Computed values

DFT (r2SCAN) gives antiperovskite Sr3PbO (Pm-3m, No. 221) a shear modulus (VRH average) of 38.62 GPa, a Hill-averaged Young's modulus of 90.77 GPa, a stiffness matrix element C11 of 93.34 GPa, a stiffness matrix element C12 of 23.18 GPa, a stiffness matrix element C44 of 41.19 GPa and a polycrystalline Poisson's ratio ν (Hill average) of 0.175.
CHGNet 0.3.0 (machine-learned potential) predicts that MoC (molybdenum monocarbide) (Fm-3m, No. 225) (cell parameters taken from VC) has a shear modulus (VRH average) of 34.92 GPa, a Hill-averaged Young's modulus of 102.8 GPa, a stiffness matrix element C11 of 760.7 GPa, a stiffness matrix element C12 of 537.4 GPa, a stiffness matrix element C44 of 11.66 GPa and a polycrystalline Poisson's ratio ν (Hill average) of 0.472. Measurements on unstrained MoC (hexagonal) find a Poisson's ratio of 0.204.
PET-MAD-S 1.6 (machine-learned potential) gives Al2NP (P-4m2) a shear modulus (VRH average) of 67.77 GPa, a Hill-averaged Young's modulus of 174.0 GPa, a stiffness matrix element C11 of 240.2 GPa, a stiffness matrix element C12 of 63.22 GPa, a stiffness matrix element C13 of 112.1 GPa and a stiffness matrix element C33 of 158.0 GPa.
PET-OMAD-S (machine-learned potential) predicts that ordered Sc0.25In0.25Al0.5N (I-4, No. 82) has a shear modulus (VRH average) of 65.48 GPa, a Hill-averaged Young's modulus of 173.4 GPa, a stiffness matrix element C11 of 222.5 GPa, a stiffness matrix element C12 of 142.5 GPa, a stiffness matrix element C13 of 136.8 GPa and a stiffness matrix element C33 of 204.3 GPa.
PET-OMat-S (machine-learned potential) gives Ti4GaC2Bi (P-6m2, No. 187) a shear modulus (VRH average) of 72.69 GPa, a Hill-averaged Young's modulus of 180.6 GPa, a stiffness matrix element C11 of 240.3 GPa, a stiffness matrix element C12 of 79.68 GPa, a stiffness matrix element C13 of 60.28 GPa and a stiffness matrix element C33 of 183.2 GPa.
MACE-MPA-0 (machine-learned potential) gives cubic GeTiO3 a shear modulus (VRH average) of 59.94 GPa, a Hill-averaged Young's modulus of 159.5 GPa, a stiffness matrix element C11 of 271.9 GPa, a stiffness matrix element C12 of 99.64 GPa, a stiffness matrix element C44 of 46.86 GPa and a polycrystalline Poisson's ratio ν (Hill average) of 0.331.
DFT-PBEsol gives BaHgO2 (R-3m, No. 166) a shear modulus (VRH average) of 12.08 GPa, a Hill-averaged Young's modulus of 33.66 GPa, a stiffness matrix element C11 of 64.36 GPa, a stiffness matrix element C12 of 31.47 GPa and a stiffness matrix element C13 of 45.02 GPa.
PET-OMat-S (machine-learned potential) gives WMo2N3 (P63/mmc, No. 194) a shear modulus (VRH average) of 219.2 GPa, a Hill-averaged Young's modulus of 543.7 GPa, a stiffness matrix element C11 of 555.3 GPa, a stiffness matrix element C12 of 217.7 GPa, a stiffness matrix element C13 of 217.3 GPa and a stiffness matrix element C33 of 752.4 GPa.